When RhFeP₂ in P2₁/m is calculated with GGA-PBEsol, the mean distance d_avg of the 12 nearest atoms from the Rh site is 2.677 angstrom.
When RhCuZn₄ in C2/m is calculated with r²SCAN, the mean distance d_avg of the 12 nearest atoms from the Rh site is 2.651 angstrom.
When RhCu2Al4 in C2/m is calculated with r²SCAN, the mean distance d_avg of the 12 nearest atoms from the Rh site is 2.702 angstrom.